Calculated properties

[HSEsol] Ca2Cu2Ga (C2/c), (010) facet, 8.3-Å-thick slab: WF = 3.08 eV
[r2SCAN meta-GGA] YPd2Sn2 (P4/nmm), (100) facet, 8.8-Å-thick slab: WF = 4.35 eV
[BEEF-vdW] Nb2WMo (P4/mmm), (110) surface, 6.8 Å film: WF = 4.79 eV
[DFT-LDA] Cu2SnTe3 (Imm2), (010) facet, 19.3-Å-thick slab: WF = 4.76 eV
[OFR2] NbGe (P213), (001) facet, 12.7-Å-thick slab: WF = 4.07 eV
[DFT-LDA] UBi2 (P4/nmm), (100) surface, 4.4 Å film (remark: not the ground state; doubtful: the cells may differ in a second way, such as a distortion that only some of them made, so their differences needn't come from the stated change): WF = 4.67 eV
[DFT (PBEsol)] Fe2Zr3Si4 (C2/m), (010) facet, 5.8-Å-thick slab: WF = 4.44 eV
[DFT (PBEsol)] NaSmSe2 (R-3m), (11-20) facet, 4.2-Å-thick slab: WF = 4.74 eV